crystal, symmetry, system, method, result
rhombohedral LiCdScS₃, R3̄m, -, r2SCAN+rVV10, calculated band gap 0.00 eV
orthorhombic B₆AsP₅, C222, (101) surface, r2SCAN meta-GGA, surface energy 1.99 J/m2
tetragonal LiCuP₂S₆, P4₂/m, -, HSE06 hybrid DFT, calculated least direct gap 2.81 eV
inverse perovskite Sr₃GeO, Pnma, (121) surface, r2SCAN+rVV10, surface energy 0.80 J/m2